{"compound": "tetragonal BiIn", "space_group": "P4/nmm, No. 129", "method": "TM", "remark": "doubtful: it relaxed to a cell whose proportions differ from the given one's by over 8%", "E_form [eV per atom]": -0.03}
{"compound": "tetragonal Ru2LaSi2N", "space_group": "I4/mmm, No. 139", "method": "HSE", "E_form [eV per atom]": -1.06}
{"compound": "BaBi2S6", "space_group": "P-31m", "method": "r²SCAN", "E_form [eV per atom]": -0.44}
{"compound": "tetragonal ordered In0.8Ga0.2As", "space_group": "I-4, No. 82", "method": "HSE", "E_form [eV per atom]": -0.39}